Calculated properties

RPBE gives Σ3 (44-5)/(-2-27)[1-10] asymmetric tilt grain boundary in fcc Al (remark: the same calculation in r2SCAN missed its lab check) an excess energy of the grain boundary per unit area of 0.375 J/m2. DFT-PBEsol predicts that the Σ5 (670)/(9-20)[001] asymmetric tilt grain boundary in fcc Ir (remark: the same calculation in r2SCAN missed its lab check) has an excess energy of the grain boundary per unit area of 1.997 J/m2. DFT-PBEsol predicts that the Σ41 (443)[1-10] symmetric tilt grain boundary in bcc W (remark: the same calculation in r2SCAN missed its lab check) has an excess energy of the grain boundary per unit area of 2.650 J/m2. RPBE predicts that the Σ29 (520)[001] symmetric tilt grain boundary in CsCl-type RuAl (remark: not checked against measurements; a lower structure may exist) has an excess energy of the grain boundary per unit area of 1.294 J/m2. RPBE predicts that the Σ17 (410)[001] symmetric tilt grain boundary in fcc Rh (remark: the same calculation in r2SCAN missed its lab check) has an excess energy of the grain boundary per unit area of 1.492 J/m2. DFT (r2SCAN) gives the Σ29 (520)[001] symmetric tilt grain boundary in CsCl-type NiAl (remark: not checked against measurements) an excess energy of the grain boundary per unit area of 1.342 J/m2 and an interface excess volume per area of 0.38 Å. DFT (r2SCAN) gives the Σ5 (740)/(810)[001] asymmetric tilt grain boundary in fcc Cu (remark: this method missed its lab check) an excess energy of the grain boundary per unit area of 1.017 J/m2 and an interface excess volume per area of 0.32 Å. DFT-PBEsol gives the Mo (bcc) Sigma 13 (431)[-111] STGB (remark: the same calculation in r2SCAN missed its lab check) an excess energy of the grain boundary per unit area of 1.898 J/m2. DFT (r2SCAN) gives the Σ13 (320)[001] symmetric tilt grain boundary in fluorite CoSi2 (remark: not checked against measurements; a lower structure may exist; may depend on the cell's size) an excess energy of the grain boundary per unit area of 1.078 J/m2 and an interface excess volume per area of -0.06 Å. RPBE gives the Σ9 (110)/(-7-78)[1-10] asymmetric tilt grain boundary in bcc Ta (remark: the same calculation in r2SCAN missed its lab check; may depend on the cell's size) an excess energy of the grain boundary per unit area of 1.280 J/m2. hybrid DFT (HSE06) gives the Σ9 (114)[1-10] symmetric tilt grain boundary in diamond-cubic C (remark: not checked against measurements; a lower structure may exist) an excess energy of the grain boundary per unit area of 2.504 J/m2. DFT (r2SCAN) gives hcp Ru asymmetric GB, 19°, (5 2 -7 -16)/(1 5 -6 -17) (remark: not checked against measurements) an excess energy of the grain boundary per unit area of 2.19 J/m2.